DFT results

We ran PBE+D3(BJ) on WZ AlAs and found that its calculated lowest direct bandgap is 1.728 eV. As measured, AlAs (F-43m) has a smallest direct gap of 3.02 eV (298 K, at zone centre).

When Hg on the Al site (site 1 of 2) in InGa₃Al₂Sb₆ [P3m1] (16.7% Hg doping) is calculated with GGA-PBE, the calculated HOMO-LUMO energy gap ΔEHL is 0.000 eV.